Simulation summary

rhombohedral Ca₃SnTe₄ (R3̄m) (temperature: 600, bands: hse06, carriers: holes, doping: 19) was studied in strained cells' levels (r2SCAN, without spin-orbit coupling), where its deformation potential constant for holes equals 1.4 eV.
alpha-gallium(III) oxide was studied in strained cells' levels (r2SCAN, without spin-orbit coupling), where its deformation potential constant for holes equals 1.2 eV.
Within strained cells' levels (r2SCAN, without spin-orbit coupling), tetragonal silver orthogermanate (P4₂/n) is found to have a deformation potential constant for holes of 3.7 eV.
Ga2TeS2 (I41md) was studied in strained cells' levels (r2SCAN, without spin-orbit coupling), where its deformation potential constant for holes equals 0.7 eV.
monoclinic ordered CuGaTe₀.₅Se₁.₅ (C2) was studied in strained cells' levels (r2SCAN, without spin-orbit coupling), where its deformation potential constant for holes equals 2.1 eV.
Within strained cells' levels (r2SCAN, without spin-orbit coupling), rhombohedral SnP₂S₆ (R3) is found to have a deformation potential constant for holes of 1.1 eV.
Li2PbGeS4 (I-42m) (temperature: 600, bands: hse06, carriers: holes, doping: 19) was studied in strained cells' levels (r2SCAN, without spin-orbit coupling), where its deformation potential constant for holes equals 0.9 eV.
tetragonal ordered ZnTe₀.₅S₀.₅ (I4̄2d) (temperature: 600, bands: hse06, carriers: holes, doping: 19) was studied in strained cells' levels (r2SCAN, without spin-orbit coupling), where its deformation potential constant for holes equals 1.9 eV.
TiNb3O6 (R-3) was studied in strained cells' levels (r2SCAN, without spin-orbit coupling), where its deformation potential constant for holes equals 1.6 eV.
hexagonal Sr₃Co(CN)₃ (P6₃/m) was studied in strained cells' levels (r2SCAN, without spin-orbit coupling), where its deformation potential constant for holes equals 2.3 eV.
rhombohedral CaSb₂Te₄ (R3̄m) was studied in strained cells' levels (r2SCAN, without spin-orbit coupling), where its deformation potential constant for holes equals 4.8 eV.
monoclinic ordered AgGaTe₀.₅Se₁.₅ (C2) was studied in strained cells' levels (r2SCAN, without spin-orbit coupling), where its deformation potential constant for holes equals 2.6 eV.
Within strained cells' levels (r2SCAN, without spin-orbit coupling), tetragonal BeSnSb₂ (I4̄2d) (temperature: 900, bands: hse06, carriers: holes, doping: 19) is found to have a deformation potential constant for holes of 2.3 eV.
Within strained cells' levels (r2SCAN, without spin-orbit coupling), tetragonal silver orthosilicate (P4₂/n) is found to have a deformation potential constant for holes of 3.5 eV.
tetragonal Ag₂CdSiTe₄ (I4̄) (temperature: 600, bands: hse06, carriers: holes, doping: 19) was studied in strained cells' levels (r2SCAN, without spin-orbit coupling), where its deformation potential constant for holes equals 2.4 eV.
Within strained cells' levels (r2SCAN, without spin-orbit coupling), rhombohedral molybdenum ditelluride (R3m) is found to have a deformation potential constant for holes of 4.3 eV.
monoclinic ordered AgGaSe₀.₅S₁.₅ (C2) (temperature: 600, bands: hse06, carriers: holes, doping: 19) was studied in strained cells' levels (r2SCAN, without spin-orbit coupling), where its deformation potential constant for holes equals 2.4 eV.
Within strained cells' levels (r2SCAN, without spin-orbit coupling), tetragonal CuGa₅Te₈ (P4̄2m) (temperature: 600, bands: hse06, carriers: holes, doping: 19) is found to have a deformation potential constant for holes of 1.9 eV.
Within strained cells' levels (r2SCAN, without spin-orbit coupling), ZrGeO3 (R-3) is found to have a deformation potential constant for holes of 0.8 eV.
Within strained cells' levels (r2SCAN, without spin-orbit coupling), MgZrO3 (R-3) (temperature: 900, bands: hse06, carriers: holes, doping: 19) is found to have a deformation potential constant for holes of 2.2 eV.
Cu2CdSiTe2Se2 (C2) (temperature: 300, bands: hse06, carriers: holes, doping: 19) was studied in strained cells' levels (r2SCAN, without spin-orbit coupling), where its deformation potential constant for holes equals 2.0 eV.
Within strained cells' levels (r2SCAN, without spin-orbit coupling), monoclinic AsS₂ (P2₁) is found to have a deformation potential constant for holes of 1.2 eV.
orthorhombic AgZnGaS₃ (C222) (temperature: 300, bands: hse06, carriers: holes, doping: 19) was studied in strained cells' levels (r2SCAN, without spin-orbit coupling), where its deformation potential constant for holes equals 2.0 eV.
Within strained cells' levels (r2SCAN, without spin-orbit coupling), tetragonal Zn₂PBr (I4̄2d) is found to have a deformation potential constant for holes of 2.2 eV.
tetragonal Ag₂ZnSiTe₄ (I4̄) (temperature: 600, bands: hse06, carriers: holes, doping: 19) was studied in strained cells' levels (r2SCAN, without spin-orbit coupling), where its deformation potential constant for holes equals 2.6 eV.
Within strained cells' levels (r2SCAN, without spin-orbit coupling), rhombohedral SrGa₂N₂ (R3̄m) is found to have a deformation potential constant for holes of 2.1 eV.
Within strained cells' levels (r2SCAN, without spin-orbit coupling), kawazulite (Bi₂Te₂Se) (temperature: 300, bands: hse06, carriers: holes, doping: 19) is found to have a deformation potential constant for holes of 4.5 eV.
zinc-blende Ge₀.₅Si₀.₅ was studied in strained cells' levels (r2SCAN, without spin-orbit coupling), where its deformation potential constant for holes equals 3.5 eV.
Within strained cells' levels (r2SCAN, without spin-orbit coupling), Mg2Ga2Te2S3 (P-3m1) is found to have a deformation potential constant for holes of 2.7 eV.
TlGaTe2 (I4/mcm) was studied in strained cells' levels (r2SCAN, without spin-orbit coupling), where its deformation potential constant for holes equals 3.2 eV.
chalcopyrite magnesium germanium phosphide (temperature: 300, bands: hse06, carriers: holes, doping: 19) was studied in strained cells' levels (r2SCAN, without spin-orbit coupling), where its deformation potential constant for holes equals 2.2 eV.
Within strained cells' levels (r2SCAN, without spin-orbit coupling), monoclinic TlYP₂Se₆ (P2₁) is found to have a deformation potential constant for holes of 2.6 eV.